First-principles data

| formula | symmetry | theory | absolute value of the nuclear quadrupole coupling constant of indium [MHz] | frequency of the uppermost In NQR line [MHz] | phosphorus electric field gradient (Vzz) [×10²¹ V/m²] | ηQ(P) |
|---|---|---|---|---|---|---|
| Hf2InP | R-3m | DFT (r2SCAN) | 446 | 74.3 | 0.65 | 0.00 |